Calculated properties

When a Rh_Al^0 center (8-fold site) in RhAl3 (space group P4_2/mnm, tetragonal) (32-atom cell, Rh-rich) is calculated with hybrid DFT (HSE06) (remark: doubtful: it includes the strain energy of another functional's geometry), the formation energy E_f is -1.4 eV.

When a V_Sn^0 center in Sr3PtIn3Sn2 (space group P31m, trigonal) (27-atom cell, from the pure elements) is calculated with DFT (r2SCAN) (remark: doubtful), the formation energy E_f is 1.1 eV.

We ran PET-MAD-S 1.6 (machine-learned potential) on a Si_Sn^0 center in ordered Sn0.125Ge0.625Si0.25 (space group Pm, monoclinic) (32-atom cell, from the pure elements) and found that its formation energy E_f is -0.3 eV.

When a V_Ca^0 center in CaPtGa (space group P-6m2, hexagonal) (36-atom cell, from the pure elements) is calculated with SevenNet-l3i5 (machine-learned potential) (remark: doubtful: it relaxed to a cell whose proportions differ from the given one's by over 8%), the formation energy E_f is 2.7 eV.

We ran hybrid DFT (HSE06) on a V_Se^0 center (site 8 of 8) in Pb4Cd3SnSe8 (space group Pm, monoclinic) (32-atom cell, from the pure elements) (remark: doubtful: it includes the strain energy of another functional's geometry) and found that its formation energy E_f is 2.1 eV.

When a neutral Al vacancy (next to 2 As and 2 P) in Ga2Al2PAs3 (space group Cm) (32-atom cell, from the pure elements) is calculated with DFT-LDA (remark: doubtful: it includes the strain energy of another functional's geometry), the formation energy E_f is 4.4 eV.

We ran MACE-MPA-0 (machine-learned potential) on a neutral Si vacancy (next to 9 Mo and 1 Ni) in Mo9NiSi6 (space group C2) (32-atom cell, from the pure elements) and found that its formation energy E_f is 3.2 eV.

When a neutral Pd-on-Zr antisite in ZrPtPd2 (space group P4/mmm) (32-atom cell, from the pure elements) is calculated with DFT (r2SCAN), the formation energy E_f is 2.8 eV.

When a neutral As-on-Pd antisite in Sc5Pd2As (space group Fmmm) (32-atom cell, from the pure elements) is calculated with DFT (PBEsol), the formation energy E_f is -0.9 eV.

When a V_Ni^0 center (next to 3 In, 5 Ni and 3 Sn) in Ni6In2SnSb (space group P-6m2, hexagonal) (30-atom cell, from the pure elements) is calculated with MACE-MPA-0 (machine-learned potential), the formation energy E_f is 0.6 eV.

When a Ga_Pd^0 center (site 2 of 3) in Ba2Pd4GaSb3 (space group P-4m2, tetragonal) (30-atom cell, from the pure elements) is calculated with PET-OMat-S (machine-learned potential), the formation energy E_f is 0.5 eV.

We ran MACE-MPA-0 (machine-learned potential) on a neutral Ir vacancy in Sc3Ir2Sn (space group P4/mmm) (24-atom cell, from the pure elements) and found that its formation energy E_f is 2.1 eV.

When a V_Hf^0 center (site 1 of 3) in Hf5TiC2N4 (space group P-3m1, trigonal) (36-atom cell, from the pure elements) is calculated with hybrid DFT (HSE06) (remark: doubtful: it includes the strain energy of another functional's geometry), the formation energy E_f is 5.2 eV.

When a V_Pt^0 center (site 1 of 4) in ordered PtS1.25Te0.75 (space group Pm, monoclinic) (24-atom cell, from the pure elements) is calculated with r2SCAN-L (remark: doubtful: it includes the strain energy of another functional's geometry), the formation energy E_f is 2.7 eV.

We ran DFT-LDA on a Zn_Cd^0 center (site 1 of 2) in Cd3ZnS2Se2 (space group Cmm2, orthorhombic) (32-atom cell, from the pure elements) and found that its formation energy E_f is -0.3 eV.

We ran DFT (PBEsol) on an O_i^0 center in CsAgC2 (space group P4_2/mmc, tetragonal) (32-atom cell, from the pure elements) and found that its formation energy E_f is -1.8 eV.

We ran DFT (PBEsol) on a neutral Y vacancy in Y2C electride (space group R-3m) (36-atom cell, C-rich) and found that its formation energy E_f is 3.0 eV.

We ran PET-OMat-S (machine-learned potential) on a neutral Rh vacancy in NbRuRhPt (space group Pmmm) (32-atom cell, from the pure elements) and found that its formation energy E_f is 2.5 eV.

When a neutral S-on-Sn antisite (site 2 of 2) in Zr2Sn3S10 (space group P-3m1) (45-atom cell, from the pure elements) is calculated with HSE06+D3(BJ) (remark: doubtful: it includes the strain energy of another functional's geometry), the formation energy E_f is 3.7 eV.

We ran DFT (PBEsol) on a neutral Al-on-Ti antisite (site 2 of 3) in Ti3TaCoAl5 (space group P4mm) (40-atom cell, from the pure elements) and found that its formation energy E_f is 0.4 eV.

When a V_Se^0 center (next to 4 Pb and 2 Sn) in PbSnSeTe (space group Pmm2, orthorhombic) (32-atom cell, from the pure elements) is calculated with DFT (r2SCAN), the formation energy E_f is 2.3 eV.

When a V_Sn^0 center (next to 1 Ge and 3 Si) in Si3Ge2Sn (space group Pm, monoclinic) (24-atom cell, from the pure elements) is calculated with DFT (r2SCAN), the formation energy E_f is 1.6 eV.

When a V_Zn^0 center (site 3 of 3) in CdZn6S7 (space group C2, monoclinic) (28-atom cell, from the pure elements) is calculated with DFT (r2SCAN), the formation energy E_f is 4.6 eV.

When an Ir_Na^0 center in NaRaIrH6 (space group F-43m, cubic) (36-atom cell, from the pure elements) is calculated with DFT (PBEsol), the formation energy E_f is 7.2 eV.